harmonic transition-state theory on optB88-vdW//rev-vdW-DF2 gives the reaction MoH2(cyclo[C(CHCH3)CHCHCHCH])(EtCp)* → MoH2(EtCp)* + cyclo[C(CHCH3)CHCHCHCH]* on Mo(110) (remark: the same calculation in rev-vdW-DF2 missed its lab check on barriers; an adsorbate's ring lies on the surface, and has nearly left its metal) a log10 of the forward rate constant in s⁻¹ at 200 °C of 11.0, a log10 of the forward rate constant in s⁻¹ at 300 °C of 11.4 and a log10 of the forward rate constant in s⁻¹ at 400 °C of 11.6.

r2SCAN predicts that an In atom (neighbours O at 2.07, 2.09, 2.14, 2.24 and 2.28 Å; nearest metal In at 3.23 Å; 2.23 Å from the defect) at an O vacancy with one H 3.5 Å away (charge 0; as H on metal; the missing O was bonded to 1 In, 1 Ga and 2 Zn; the metals nearest to the vacant site are In at 1.7 Å, In at 2.2 Å, In at 2.3 Å, Zn at 2.9 Å and Ga at 3.4 Å) in amorphous In-Ga-Zn oxide (In:Ga:Zn = 4:2:3) (remark: not checked against measurements; a learned potential made the glass; this method's Ga and In couplings were 30 to 70% too small in two measured radicals; the isotropic part lacks core polarization; this form is never the stable one in HSE06) has a ¹¹⁵In isotropic hyperfine coupling constant of 50.1 MHz, a weakest principal hyperfine coupling to the indium-115 nucleus of 38.6 MHz, a principal ¹¹⁵In hyperfine coupling constant of intermediate magnitude of 41.2 MHz and a principal value of A(¹¹⁵In) with the largest magnitude of 70.5 MHz.

HSE06 on r²SCAN geometries predicts that P-site-doped InP (F-43m) with 6.1×10²⁰ Cl atoms per cm³ (3.12% of that sublattice) (periodic array of neutral dopants, at the undoped r2SCAN+rVV10 lattice, site symmetry m, no spin-orbit coupling) (remark: not checked against measurements; the host is distorted throughout the cell) has a calculated ⟨E⟩ − Ev of the impurity band in the bandgap of 0.25 eV, a calculated E_min − E_VBM for the impurity band in the gap of 0.17 eV, a calculated top of the impurity band in the band gap, measured from the valence band maximum of 0.26 eV, an occupied fraction of the impurity-derived gap states of 100 %, a Cl site-projected character of the impurity band (IB) within the bandgap of 9 % and a contribution from the neighbours of Cl to the impurity band in the band gap of 34 %.

HSE06 on r²SCAN geometries predicts that interstitial Co in amorphous As2Se3 (charge +1, Fermi level at mid-gap, mean over cells' lowest sites) (remark: not checked against measurements; a learned potential made the glass; the guest binds to a flaw of the glass in some cells; this method may prefer other sites) has a solution energy relative to an isolated Co atom of -3.45 eV.

r2SCAN gives a Ga atom (neighbours O at 1.83, 1.83, 1.86 and 1.92 Å; nearest metal Zn at 2.90 Å; 2.47 Å from the defect) at interstitial H (charge +1; as a hydroxyl; nearest metals Ga at 2.5 Å, In at 2.6 Å, Ga at 2.6 Å, In at 2.7 Å and In at 2.8 Å) in a-In–Ga–Zn–O with cation ratio In:Ga:Zn = 3:2:1 (remark: such values missed their lab check; a learned potential made the glass) a gallium-71 quadrupolar coupling C_Q of 20.2 MHz and an electric field gradient asymmetry parameter of 0.50.

r²SCAN+rVV10//rev-vdW-DF2 gives the reaction H2* → 2 H* on Al-terminated Al3Ti(110) precovered with 8.6 I per nm² (1.4 nm² cell) (remark: the same calculation in rev-vdW-DF2 missed its lab check on clean surfaces' barriers; the surface itself rearranges; the layer rearranges into a lower form than its reference; the layer has a lower arrangement that the search missed; counts from the reactant's rearranged layer; the top may be too high, as its layer is in a higher form than the reactant's; the search may have missed a lower arrangement of the layer; may include a further rebuilding of the surface; a lower path may have been missed; DFT didn't follow the whole path) an energy barrier for the surface reaction from the adsorbed initial state of 1.33 eV.

r²SCAN+rVV10 gives ZrO2:(Y,Cl) in the polar Pca2₁ phase, 6.25% cation-site Y and 3.12% anion-site Cl (stress-free, one quasi-random Zr30Y2O62Cl2 cell, uniform polarization reversal through the tetragonal structure) (remark: not checked against measurements) an energy barrier to polarisation reversal, ΔEb of 68.2 meV per formula unit, an energy of the polarization-reversed state with respect to the starting state, for a fixed dopant arrangement of 4.4 meV per formula unit and a Ps = ΔP/2 along the c axis of 51.4 μC cm⁻².

r²SCAN ΔSCF on r²SCAN+rVV10 geometries predicts that a C atom (bonded to H and 2 C; 3.2 Å above the adsorbate-free surface's top heavy atom) of intact adsorbed pyridine on hydroxylated (1-102)-oriented α-Al2O3 slab with 4.1 singly coordinated and 4.1 bridging OH groups per nm² (coverage 0.82 per nm²) (remark: not checked against measurements) has a core-level C 1s binding-energy shift (relative to C bonded to H and 2 C in gaseous pyridine, 1.39 and 1.39 Å from its heavy neighbours) of -0.40 eV, an initial-state part of the C 1s shift (relative to C bonded to H and 2 C in gaseous pyridine, 1.39 and 1.39 Å from its heavy neighbours) of 0.58 eV and a final-state (screening) part of the C 1s shift (relative to C bonded to H and 2 C in gaseous pyridine, 1.39 and 1.39 Å from its heavy neighbours) of -0.98 eV.